First-principles data

* ScHfZr2 (P4/mmm), Y substituting for Hf, 1 in 8: DFT (r2SCAN) lattice parameter along the a axis 4.544 angstrom, lattice constant c 4.544 angstrom, average bond length at the dopant site (12 nearest neighbors) 3.296 angstrom, relative change in volume per atom 1.216 %
* InAl7P5As3 (Cm, monoclinic): DFT (r2SCAN) lattice parameter along the a axis 25.98 angstrom, unit cell dimension b 3.960 angstrom, lattice constant c 6.854 angstrom